DFT results

Calculations on the bond-breaking step CH3CH2OH* → CH3CH2O* + hydrogen adatom on ruthenium (0001) with a preadsorbed C2H5 density of 4.9 nm⁻² (A = 1.02 nm²) with RPBE//rev-vdW-DF2 (remark: the layer has a lower arrangement that the search missed; the layer rearranges into a lower form than its reference; the search may have missed a lower arrangement of the layer) yield a reverse barrier height, E_b,rev, from products at infinite separation on the surface of 0.81 eV and a ΔE_TS relative to the clean surface (gas-phase reference for both) of 0.22 eV.
Calculations on the band of the antisymmetric N-C stretch of CH3 bonded to N (one mode per cell) at the reacting site after the step SiMe3(NMe2) → SiMe3* + NMe2* on Si(100)-p(2×2) (clean, buckled dimers) (simulation cell of 1.2 nm²) with rev-vdW-DF2 (remark: not checked against measurements; the product may have lower forms) yield an I_IR per cell (E ⊥ surface) of 1.7 km/mol.